DFT results

When Zn2SiO4 (Fd-3m) is calculated with GGA-PBEsol, the computed bandgap energy is 2.50 eV. Experiment gives Zn2SiO4 (willemite, R-3) a band gap of 5.4 eV.

We ran SevenNet-0 (machine-learned potential) on tetragonal RuCoNiSi6 (I4mm, tetragonal) and found that its elastic constant C44 is 22.50 GPa.

When sigma-Ni2P2O7 (P21/c) (-1% biaxial strain in the (001) plane) is calculated with HSEsol (remark: not the ground state), the computed bandgap energy is 4.90 eV.

We ran GGA-PBEsol on tetragonal GaSb2P3 (I-4m2, tetragonal) (remark: without LO-TO splitting) and found that its maximum zone-center phonon frequency (no LO-TO splitting) is 342 cm-1.

We ran GGA-PBEsol on a freestanding sheet of germanium monoselenide (uniaxial Δa/a_0 = +6%, with a the shortest lattice vector) (remark: doubtful: the k-points may have missed a band edge, or a crossing of bands) and found that its ionization potential is 4.41 eV.

We ran DFT-LDA on tetragonal Al4P2AsSb (P-42m, tetragonal) and found that its heat of formation is -0.44 eV/atom.

We ran GGA-PBEsol on CrPd3Co2O6 (C2/m) (+0.75% biaxial strain in the (001) plane) and found that its magnetic moment per atom is 0.25 Bohr magnetons per atom.

We ran GGA-PBE on La3Co4In4 (C2/m) and found that its magnetic moment per atom is 0.00 Bohr magnetons per atom.

When rhombohedral Mg3InAlO6 (R3m, rhombohedral) is calculated with GGA-PBEsol, the effective mass of electrons is 0.36 m₀.

When stannite-type Cu2FeGeS4 is calculated with PBE+rVV10L (remark: doubtful: it includes the strain energy of another functional's geometry), the heat of formation is -0.37 eV/atom.

We ran GGA-PBEsol on trigonal Cd3HgS4 (P3m1, trigonal) and found that its heat of formation is -0.51 eV/atom.

When rock-salt SrS (Fm-3m) is calculated with HSE06@PBE, the computed lowest direct bandgap is 4.077 eV. Experiment gives SrS (Fm-3m) a smallest direct gap of 4.83 eV (NaCl structure, 2 K, at X).

We ran GGA-PBEsol on trigonal GeSi4C5 (P3m1, trigonal) (remark: doubtful: it includes the strain energy of another functional's geometry) and found that its heat of formation is -0.12 eV/atom.

We ran PBE+U on EuNi2Bi2 (P4/nmm) and found that its V/N is 22.8 Å^3/atom.

We ran RPBE on Ba3Ti2SnO9 (Cmm2) (+1.2% uniaxial strain along [010]) and found that its elastic strain energy is 1.464 meV per atom and its σ (uniaxial, tension positive) is 2.665 GPa.

When cubic AgCd (Pm-3m, cubic) is calculated with GGA-PBEsol, the electronic density of states near the Fermi level (within about 0.2 eV) is 0.244 states/eV per atom and the mean Fermi velocity ⟨v_F⟩ is 14.73 10⁵ m/s.